## the gas-phase dissociative ionization e⁻ + SnH3Br → SnH2Br + H⁺ + 2 e⁻
CCSD(T)//ωB97X-D3(BJ) results
remark: not checked against measurements
thermochemical onset at 0 K: 16.75 eV

## gaseous Zr(allyl)Cl3, name: (allyl)trichlorozirconium
ωB97M-V//ωB97X-D3(BJ) results
weight of Zr-centered 4d orbitals in the relaxed anion's excess-electron orbital: 50 %
weight of C-centered 2p orbitals in the relaxed anion's excess-electron orbital: 25 %
weight of Cl-centered 3p orbitals in the relaxed anion's excess-electron orbital: 12 %
weight of H-centered 1s orbitals in the relaxed anion's excess-electron orbital: 4 %
excess-electron orbital weight outside the occupied free-atom shells (relaxed anion): 8 %
excess-electron orbital RMS radius (optimised anion): 1.9 Å